one-shot HSE06 on r2SCAN+rVV10 orbitals and geometries predicts that a vacuum-separated ZrO₂ (001) slab containing 6 cation layers and constructed from the monoclinic structure (space group P21/c) (2×1, no adsorbates, 1 Zn_Zr + 1 V_O / 54 Å², dopants in the outermost cation layer) (remark: not checked against measurements) has a Zn substitution energy, wurtzite ZnO in, monoclinic ZrO₂ out of -0.096 eV per Zn.